Simulation summary

[r2SCAN] Cs6 Fe2 O5 (Cm), Al incorporated on the Fe sublattice (site 1 of 2), sublattice concentration 1/4: total spin moment per cell = 3 Bohr magnetons, maximum site-projected spin moment = 3.195 Bohr magnetons
[HSE06] Ca1 N4 Si2 Zn1 (I-4): CBM effective mass = 0.36 mₑ
[HSE06] Al3 As4 In2 P1 (P1), Te incorporated on the P sublattice, sublattice concentration 1/4: theoretical max. energy gap near EF = 1.640 eV, theoretical E_LUMO − E_HOMO = 0.000 eV
[AM05] C3 Ge7 Si4 (R3m), neutral Ge monovacancy (site 2 of 7), cell size N_atoms = 42: electronic DOS in a window of about ±0.4 eV centered on the Fermi energy = 0.136 states/eV per atom